First-principles data

Crystal	Symmetry	Case	Method	Average outward relaxation of the first-neighbor shell around the defect [Å]	Maximum host-atom displacement [Å]
hexagonal ordered Sn₀.₅Ge₀.₂₅Si₀.₂₅	P6₃mc, hexagonal	neutral antisite Si on the Sn sublattice (next to 1 Si and 3 Sn), supercell size: 32 atoms	r²SCAN	-0.161	0.194
MgH4O2At2	C2/m	neutral O vacancy, 36-atom cell	HSE06	-0.610	0.626
Sc2Fe3Ir	R-3m	neutral Fe vacancy, 24-atom cell	r²SCAN	-0.011	0.060
rhombohedral Cd₃Sn₃WO₁₂ (cadmium tin tungsten oxide)	R3, rhombohedral	neutral vacant Cd site, supercell size: 38 atoms	HSE06	0.155	0.632
monoclinic Au-In compound Au₅In	P2/m, monoclinic	neutral vacant Au site (site 2 of 3), supercell size: 36 atoms	r²SCAN	-0.067	0.106
tetragonal Ru-Co-Ni-Al compound RuCo₂NiAl₄	P4/mmm, tetragonal	neutral vacant Ru site, supercell size: 32 atoms	r²SCAN	-0.063	0.066
Fe2Pt3Ni3	Pmmm	neutral Pt-on-Fe antisite, 32-atom cell	r²SCAN	0.046	0.081
tetragonal Ta₂MoAlN₂ (tantalum molybdenum aluminum nitride)	P4/nmm, tetragonal	neutral vacant N site (next to 1 Al and 5 Ta), supercell size: 48 atoms	r²SCAN	-0.099	0.289
rhombohedral Nb-W-Mo compound Nb₂W₃Mo₂	R-3m, rhombohedral	neutral antisite W on the Nb sublattice, supercell size: 28 atoms	r²SCAN	-0.012	0.021
tetragonal Ti₂HfC₂N	I4mm, tetragonal	neutral vacant C site (next to 4 Hf and 2 Ti), supercell size: 30 atoms	r²SCAN	0.069	0.151
rhombohedral BaTl₂Cr₂O₈ (barium thallium chromium oxide)	R-3m, rhombohedral	neutral antisite Tl on the Cr sublattice, supercell size: 26 atoms	r²SCAN	0.419	0.698
SnSiGe2	Cm	neutral Sn-on-Si antisite (site 2 of 4), 32-atom cell	HSE06	0.156	0.215
orthorhombic MgInBr₃ (magnesium indium bromide)	Pnma, orthorhombic	neutral vacant Mg site, supercell size: 40 atoms	r²SCAN	0.206	1.352
tetragonal Ir-Cu-Zn compound Ir₂CuZn	P4mm, tetragonal	neutral antisite Zn on the Ir sublattice (next to 4 Cu and 8 Ir), supercell size: 32 atoms	r²SCAN	0.002	0.040
rhombohedral TlSrSCl	R3m, rhombohedral	neutral vacant Sr site, supercell size: 28 atoms	r2SCAN+rVV10	0.212	0.991
monoclinic RbTlIn₂I₄ (rubidium thallium indium iodide)	P2/m, monoclinic	neutral antisite In on the Tl sublattice, supercell size: 32 atoms	HSE06	-0.018	0.019
rhombohedral LaCuO₃ (lanthanum copper oxide)	R-3c, rhombohedral	neutral vacant Cu site, supercell size: 40 atoms	r²SCAN	0.092	0.146
BaCuBiTe3	P-1	neutral Bi vacancy, 36-atom cell	r²SCAN	0.070	0.440
tetragonal ordered IrGa₀.₂Al₀.₈	P4/mmm, tetragonal	neutral antisite Ga on the Ir sublattice (site 1 of 3), supercell size: 40 atoms	r²SCAN	0.032	0.034
rhombohedral CrMn₂GeS₆	R3, rhombohedral	neutral antisite Cr on the Mn sublattice (site 1 of 2), supercell size: 30 atoms	PBEsol	0.038	0.058
hexagonal Sc₄P₃Te	P6₃/mmc, hexagonal	neutral vacant Sc site (3-fold site), supercell size: 48 atoms	r²SCAN	0.036	0.103
monoclinic ordered In₀.₇₅Ga₀.₂₅Sb	C2, monoclinic	neutral vacant Sb site (site 2 of 2), supercell size: 24 atoms	r²SCAN	0.134	0.475
monoclinic Mg₃MoN₄ (magnesium molybdenum nitride)	C2/m, monoclinic	neutral vacant N site (site 2 of 3), supercell size: 48 atoms	r²SCAN	-0.001	0.196
orthorhombic Ti-Ru-Zn compound Ti₅Ru₆Zn	Immm, orthorhombic	neutral vacant Ru site (next to 6 Ru, 6 Ti and 2 Zn), supercell size: 24 atoms	r²SCAN	-0.025	0.089